silicon carbide [P63mc], Al_Si at the C core of the vacancy-type Frank partial, 4H polytype, Burgers vector 1/4[0001], line along ⟨11-20⟩, fault plane (0001), lowest core structure found, one defect per 12.3 Å of line; HSE06 on r2SCAN geometries (remark: the same calculation in r2SCAN missed its lab check in Si); binding energy to the dislocation in charge state -1 (positive = attractive) 0.84 eV
ordered Hf0.5Zr0.5O2 [Pc], W at the Hf position paired with Al at the Hf position (W_Hf–Al_Hf), polar orthorhombic phase, Hf and Zr in alternate (001) planes, charge 0, spin 1/2, about C1 symmetry, nucleus: Zr with 7 O at 2.06 to 2.27 Å, 3.39 Å from the atom with the most spin; DD-PBE0 on HSE06 geometries (remark: hardly checked against measurements for such a metal; the isotropic part is numerically unsure by about 3 MHz; the isotropic part lacks core polarization); ⁹¹Zr isotropic hyperfine coupling constant -8.15 MHz
clean (10-10)-oriented GaN surface, reaction SiH2Cl2(g) → SiH2Cl* + Cl* (dissociative adsorption; SiH2Cl goes to the Ga atom and Cl to the N atom) at two top atoms that face each other across a trough (bare Ga and bare N), 1.32 nm² cell; ωB97M-V//r2SCAN+rVV10 (remark: r2SCAN+rVV10 missed its lab check on barriers; a lower path may exist); ΔE‡ (from the adsorbed state) 3.21 eV; ETS − E(separated reactants) 2.41 eV; ΔE‡_rev 1.38 eV; overall activation energy, largest rise from any state to a later one 3.21 eV
germanium (space group Fd-3m) substitutionally doped with titanium to 6.8×10²⁰ atoms/cm³ (1.56 atomic percent), periodic array of neutral dopants, at the undoped r2SCAN lattice, no spin-orbit coupling, conduction band edge taken at L; HSE06 on r2SCAN geometries (remark: not checked against measurements); centroid of the second-lowest Ti d resonance in the conduction band, measured from the valence band maximum 1.74 eV; minimum energy of the second-lowest Ti d band within the conduction band, measured from the valence-band edge 1.62 eV; highest energy of the second Ti d-like level from the bottom in the conduction band above the top of the valence band 1.87 eV; occupation of the second-lowest conduction-band Ti d level 0.0 %; fraction of the second-lowest Ti d conduction-band state localized on Ti 35 %
reaction SiCl3OC(CH3)(CHC(CH3)(O))* → SiCl2OC(CH3)(CHC(CH3)(O))* + Cl* on Sc/Si-terminated ScSi(010) (axes c < a < b); harmonic transition-state theory on optB88-vdW//rev-vdW-DF2 (remark: the same calculation in rev-vdW-DF2 missed its lab check on barriers; it probably has a faster way to split); log10 of the reverse rate constant in s⁻¹ at 300 °C, per site at unit coverages -9.3; log10 of the reaction probability per gas-surface collision at 300 °C 0.0
O vacancy with added H and F near the interface of HfO2/SiO2 on Si0.75Ge0.25(001) strained to Si, 0.1 Å into the amorphous SiO2 from interface 1, the upper (001) face of Si0.75Ge0.25 against SiO2; HISS (remark: one site in one model; not checked against measurements); H + F binding energy vs. free atoms, positive when bound, at fixed charge state 0 7.31 eV; binding energy (positive if bound) relative to a free H atom and a free F atom (Fermi level at the VBM of Si0.75Ge0.25) 7.31 eV; binding energy (positive if bound) relative to a free H atom and a free F atom (Fermi level at mid-gap of Si0.75Ge0.25) 7.31 eV; binding energy (positive if bound) relative to a free H atom and a free F atom (Fermi level at the CBM of Si0.75Ge0.25) 7.31 eV
monoclinic HfO2 [P21/c], interstitial W, net spin 1 μB at charge +5 and 0 μB at charge +4; DFT-r2SCAN (remark: the spin is unsure; an unsure charge correction; the host also self-traps holes; such energies were too low in their lab check); vertical photoluminescence energy for hole capture at charge +4 0.45 eV; vertical photoionisation energy for hole release from charge state +5 2.02 eV
AlMo3 [Pm-3n], vacancy-mediated migration of K, on Mo's site, paired with a vacancy of Mo; PBEsol on r2SCAN geometries (remark: not checked against measurements; activation energies built on it missed their lab check); Em along [010] 4.69 eV; upper limit on the migration energy for diffusion in all three dimensions 5.26 eV; maximum saddle-point energy of the dopant-moving jumps, with the lowest dopant–vacancy pair as zero 4.69 eV
TaBr5 adsorbed on Al-terminated Al3Ta(110) precovered with 7.2 CH3 per nm², 1.4 nm² cell; optB88-vdW//rev-vdW-DF2 (remark: the same calculation in rev-vdW-DF2 missed its lab check on clean surfaces; an adsorbed state may be short-lived; the layer has a lower arrangement that the search missed); Ead (negative = bound) -0.66 eV
β-Si3N4(10-10) with surface group densities of 4.5 nm⁻² for NH2 and 4.5 nm⁻² for NH, etch step (*N)3Si(OH) + H2O(g) + H2O(g) → (*N)2Si(OH)2 + *NH + H2O(g) (H2O breaking the Si-N back bond, with a second H2O as the proton's relay), 1.32 nm² cell; r2SCAN+rVV10; slab HOMO energy vs. vacuum after reaction, with any gas-phase product removed -4.68 eV; lowest unoccupied energy level of the slab relative to vacuum after the reaction step and removal of any gaseous product -0.73 eV; change in outward dipole moment per cell after the reaction step and removal of any gaseous product, relative to the surface before the step 0.18 e Å
clean Ni(111), ordered monolayer of the carboxylic acid C9H18O2 (R-COOH → RCOO* + ½ H2, R = octyl), 4.81 molecules per nm², 1 per cell; BEEF-vdW on rev-vdW-DF2 geometries (remark: not checked against measurements; uncertain by about 0.2 μB); spin moment change Δms of the FM slab on coating 0.2 μB per molecule
zinc-blende GaP [F-43m], Au on Ga's site, charge -1, spin 1/2, about Cs symmetry, nucleus: P with 3 Ga at 2.31 to 2.35 Å and 1 Au at 2.40 Å, 3.85 Å from the atom with the most spin, mean of 2 alike; PBEsol on HSE06 geometries; atomic spin population (Voronoi partitioning) 0.077 electrons
SiH3CH3* → SiH2CH3* + H* on the Si-terminated NbSi2(10-12) surface with 3.9 N(CH3)2/nm² preadsorbed, 1.53 nm² cell; rev-vdW-DF2 (remark: this method missed its lab check on clean surfaces' barriers; an adsorbed state may be short-lived; the layer rearranges into a higher form than its reference, and a lower one may exist); activation barrier relative to the adsorbed reactant 0.24 eV
wurtzite AlN [P63mc], B on Al's site next to B on Al's site, charge -1, spin 1/2, about C1 symmetry, nucleus: B with 4 N at 1.52 to 1.72 Å, part of the defect, 3.79 Å from the atom with the most spin; DFT-HSE06 (remark: this charge is never the stable one; in a test radical the isotropic part was over 25% off the all-electron value); ¹¹B Fermi contact term A_iso -0.14 MHz; axial part b of the boron-11 hyperfine tensor (where A∥ = a + 2b) 0.27 MHz
pristine α-Al2O3(0001), F atom (bonded to Al of the surface; F-surface Al 1.66 Å) of the adsorbed product of the step WF5* → WF4* + F* (earlier: WF6 dissociates at its bond to F), coverage 0.73 per nm²; PBEsol ΔSCF on r2SCAN+rVV10 geometries (remark: its lab check passed, but had no case like this; the product may have lower forms); F 1s core ionization energy (relative to the vacuum level of the surface with no adsorbate, calibrated using one experimental peak) 688.58 eV
gaseous MoH3Cp(CO)2; ωB97X-D3(BJ); magnitude of the dipole moment 3.63 D
Si(111) surface with all other sites capped by H, band of the rock of SiH3 bonded to Si (2 modes per cell) at the reacting site after the step Si2H6(g) → Si2H5* + H* (at two neighbouring top atoms (bare Si and bare Si)), 1.2 nm² cell; DFT-PBEsol (remark: not checked against measurements; the product may have lower forms); absolute IR intensity A per cell (E-field perpendicular to the surface) 12 km/mol
gaseous CdF, name: cadmium monofluoride; binary-encounter-Bethe (BEB) theory on G0W0 levels//ωB97X-D3(BJ) (remark: not checked against measurements); electron-impact TICS at 70 eV 5.89 Å²; electron-impact TICS at 100 eV 6.07 Å²; electron-impact TICS at 200 eV 5.38 Å²; electron-impact TICS at 500 eV 3.51 Å²; electron-impact TICS at 1000 eV 2.23 Å²
bilayer of GaSe-type Ga2SSe (S-Ga-Ga-Se from the bottom) on HfS2 sliding from AbC AccA to AbC BaaB stacking, sites lettered from the bottom, anions in capitals, strained to a common lattice; rev-vdW-DF2 (remark: not checked against measurements; sensitive to the choice of valence shells); interlayer binding energy (in AbC AccA stacking) 16.94 meV/Å²; sliding energy barrier per cell from AbC AccA stacking 18.30 meV per unit cell; areal sliding barrier from AbC AccA stacking 1.582 meV/Å^2; sliding energy barrier per cell from AbC BaaB stacking 8.15 meV per unit cell; peak sliding shear stress from AbC AccA stacking 335 MPa
cubic aluminum antimonide, Sb vacancy, charge +1, no free-carrier scattering, 1e20 defects/cm³; r2SCAN + T-matrix and Boltzmann transport (remark: this method missed its lab check on dopants that give free carriers; the defect's scattering is probably a little low; a lower structure may have been missed; this charge state may not be the stable one); suppression of the phonon thermal conductivity at 300 K 78 %; thermal resistivity increment ΔW (300 K) 58 m K/kW
the gas-phase protolysis Al(CH3)2Cl + (CH3)3CNH2 → Al((CH3)3CNH)(CH3)Cl + CH4; r2SCAN-D4//ωB97X-D3(BJ); 298 K reaction enthalpy -96.4 kJ mol⁻¹
beta-gallium oxide [C2/m], O self-interstitial paired with Hf at the Ga position (O_i–Hf_Ga), in its lowest form at each charge; DFT-HSE06 (remark: the pair may not be bound; the supercell may bias an open shell's anisotropy; not checked against measurements); (+2/+1) charge transition level above the VBM at -1.5% hydrostatic volume change 0.883 eV; (+2/+1) charge transition level above the VBM at +1.5% hydrostatic volume change 0.913 eV; defect level E(+2/+1) − Ev, (001) biaxial strain of -2% 0.818 eV; defect level E(+2/+1) − Ev, (001) biaxial strain of +2% 0.879 eV; defect level E(+2/+1) − Ev, uniaxially stressed along [100] to -1% strain 0.903 eV; defect level E(+2/+1) − Ev, uniaxially stressed along [100] to +1% strain 0.890 eV
rutile SnO2 [P42/mnm], interstitial Cu, charge +2, 1 unpaired electron; r2SCAN + T-matrix (remark: not checked against measurements; the defect's scattering is probably a little low; a charged defect's resonance can depend on the cell's size; leaves out scattering by the defect's spin or reorientation); lowest resonance frequency of phonon scattering from scattering phase shifts, sharp and broad resonances alike 2.4 THz
electron-attachment-induced ligand dissociation of gaseous ScCl3(thf) into ScCl3⁻ and THF, thf: tetrahydrofuran; PBE0-D3(BJ)//ωB97X-D3(BJ) (remark: not checked against measurements); 0 K thermochemical threshold energy -0.24 eV